Simulation summary

Within r2SCAN+rVV10, the band of the wag of SiH2 bonded to C and Ge (mixed with the rock of CH3 bonded to Si; one mode per cell) at the reacting site after the step SiH3CH3(g) → SiH2CH3* + H* (at neighbouring atoms of two dimers in one row (bare Si and bare Ge)) on bare silicon (001) surface with a 2×1 reconstruction (slab model with a cell area of 2.4 nm²) (remark: not checked against measurements; this method's intensities are noisy on Si and Ge, and weak ones by twofold or more; the product may have lower forms) is found to have an infrared intensity per cell for polarization perpendicular to the surface of 2.8 km/mol.

Within rev-vdW-DF2, the band of the O-H stretch of weakly hydrogen-bonded OH bonded to Si (the higher in wavenumber of 2 such; 2 modes per cell) at the reacting site before the step O-HfCl3* + N2H4 → O-HfCl2(NHNH2)* + HCl (earlier: HfCl4 binds at O-H and loses Cl as HCl) on Q³ α-cristobalite SiO2(101) surface (4.9 SiOH nm⁻²) (slab model with a cell area of 1.6 nm²) (remark: not checked against measurements) is found to have an infrared intensity per cell for polarization perpendicular to the surface of 77 km/mol.